Calculated properties

formula & space group & case & theory & remark & result \\
\hline
Zr$_{2}$WTiSe$_{8}$ & P2/m & 2D slab, 2 monolayers & vdW-DF-cx & - & density of states within about 0.2 eV of the Fermi energy 0.542 states/eV per atom \\
ordered Sn$_{0.2}$Si$_{0.8}$C & P3m1 & neutral point defect V$_\text{C}$ (site 2 of 5), supercell size: 40 atoms & GFN1-xTB (tight binding) & - & calculated widest band gap in the vicinity of the Fermi level 0.440 eV; calculated E$_{gap}$ (HOMO-LUMO) 0.000 eV \\
Ga$_{6}$N$_{5}$As & P3m1 & - & DFT (LDA) & doubtful: the average over energy may be far from the value at the Fermi level itself, and can even change the other way & density of states within about 0.4 eV of the Fermi energy 0.126 states/eV per atom \\
Ti$_{3}$Ta$_{3}$Al$_{2}$C$_{4}$ & P3m1 & point defect Hf$_\text{Ti}$ (site 2 of 3), 16.7% Hf doping & MS2 & - & density of states within about 0.4 eV of the Fermi energy 0.303 states/eV per atom \\
CuAu-ordered GaAlN2 & P-4m2 & - & DFT-PBE & - & calculated widest band gap in the vicinity of the Fermi level 2.915 eV; calculated E$_{gap}$ (HOMO-LUMO) 2.915 eV \\
MgSnO$_{3}$ & C2/m & (001) face, film 12.0 angstroms in thickness & rigid-ion Morse (force field) & - & surface energy 1.06 J/m^2 \\
Cs$_{2}$SnI$_{6}$ & Fm$\bar{3}$m & point defect Bi$_\text{Sn}$, 1-in-4 replacement & DFT-PBEsol & - & cell parameter a 11.57 angstrom; average distance from the impurity site to the 6 nearest atoms 3.052 angstrom; ΔV$_{atom}$/V$_{atom}$ 0.576 % \\
ZrGeO$_{4}$ & Cmmm & (100) face, film 6.5 angstroms in thickness & HSE06@PBE & - & calculated band gap 3.40 eV \\
AgCdSb & F-43m & (110) surface, 6.9 Å film & DFT-PBE & - & calculated band gap 0.00 eV \\
HfSn2Se6 & C2/m & sheet, 1 layer & PBE+D3(BJ) & - & calculated smallest direct gap 0.849 eV \\
CaCdBi$_{4}$O$_{12}$ & Pm & - & DFT (LDA) & doubtful: it includes the strain energy of another functional's geometry & energy relative to the composition-weighted average of CaBi$_{2}$O$_{6}$ and CdBi$_{2}$O$_{6}$ in their Pmn21 forms -1.609 meV per atom \\
CoCuAl$_{2}$ & P4/mmm & - & DFT-PBEsol & - & density of states within about 0.4 eV of the Fermi energy 0.442 states/eV per atom \\